Calculated properties

At the MACE-MPA-0+D3(BJ) (machine-learned potential) level, Al4Se4BrClI2 [P1] shows a shear modulus (VRH average) of 8.53 GPa, an E_Hill of 21.37 GPa and a Poisson's ratio νH in the Hill approximation of 0.253.